First-principles data

1. β-Si₃N₄(0001) with a mixed termination of 6.0 NH₂ nm⁻² and 6.0 NH nm⁻², etch step (*N)2(*NH)SnF + H2O(g) → (*N)2SnF(OH)···*NH2 (H2O adding across the Sn-N back bond (to *NH); Sn in place of the reacting Si atom), simulation cell of 1.50 nm²: r²SCAN+rVV10 Sn-O distance at the transition state (a bond that the reaction forms) 2.20 Å, N-H distance at the transition state (a bond that the reaction forms) 1.39 Å, oxygen–hydrogen separation in the transition state for the bond that breaks 1.14 Å, lower bound on the imaginary frequency of the transition state 820 cm-1